[HSE06] pyrite-type SiN₂, temperature: 300: largest eigenvalue of the κ_l tensor at room temperature (HSE06 + BTE) = 239.00 W m⁻¹ K⁻¹, isotopically pure mean κ_L at room temperature (HSE06, BTE) = 258.87 W m⁻¹ K⁻¹, four-phonon scattering rate normalized to the total rate for heat-carrying phonons at room temperature (BTE at the HSE06 level) = 1.8 %, thermal-conductivity-weighted median phonon mean free path at room temperature from HSE06 BTE calculations = 222.1 nm, 300 K lattice thermal conductivity (LTC) along a from the Peierls–Boltzmann equation using HSE06 = 239.00 W m⁻¹ K⁻¹, b-axis lattice thermal conductivity at room temperature (HSE06, phonon BTE) = 239.00 W m⁻¹ K⁻¹
[a fit to the RPA's screening (on r2SCAN's bands)] KSnO2 (space group P-1): inverse screening length = 1.32 Å⁻¹